Within r²SCAN, tetragonal Hf5MnRh4 in P4/mmm (remark: doubtful) is found to have a near-Fermi-level density of states (DOS, window half-width ≈ 0.2 eV) of 0.727 states/eV per atom.
The (10-10) surface of La2IrAg in R-3m (12.1 Å film) was studied in HSE06, where its near-Fermi-level density of states (DOS, window half-width ≈ 0.2 eV) equals 0.575 states/eV per atom.